compound	space group	system	theory	net magnetic moment μ [μB/atom]
ThCo2As2	P4/nmm	-	r2SCAN meta-GGA	0.1
(010) CoFe2 surface	Fmmm	9.9-Å-thick slab	r2SCAN meta-GGA	2.4